formula & space group & system & method & result \\
\hline
orthorhombic Co$_{5}$Ni$_{7}$ & No. 65 & - & r²SCAN & formation energy 0.00 eV atom⁻¹ \\
rhombohedral CaPbTe$_{2}$ & No. 166 & - & an optimally tuned hybrid (PBE-based) & tuned short-range exact-exchange admixture 29.8 %; spread Ω of the Wannier function used in the optimal tuning 4.24 Å² \\
Y4Al2O9 & P21/c & (11-1) surface & r²SCAN & γ$_{surf}$ 1.38 J m⁻² \\
rhombohedral AsB$_{13}$Se$_{14}$ & No. 146 & without spin polarization & r²SCAN+D4 & computed band gap 0.93 eV \\
(001) monoclinic Mg$_{8}$Tl surface & No. 12 & - & r²SCAN & work function 3.86 eV \\
rhombohedral CdGaPS & No. 160 & - & r²SCAN & crystallographic density D$_{x}$ 4.53 g/cc; signed distance to the hull of all other phases (positive above) 39 meV per atom; cohesive energy E$_{c}$ 3.19 eV atom⁻¹ \\
MnPd3Cu4 & Pmm2 & (001) surface & r²SCAN & γ$_{surf}$ 1.71 J m⁻² \\
(0001) hexagonal BCLi surface & No. 194 & - & r²SCAN+D3 & ionisation potential from a semi-local functional 1.60 eV; electron affinity χ from a semilocal functional 0.51 eV \\